DFT results

Compound	Space group	Theory	Heat of formation [eV/atom]
LiAlSn2O6	P4/mmm	GGA-PBEsol	-1.37
NbSiC2	P63mc	GGA-PBEsol	0.13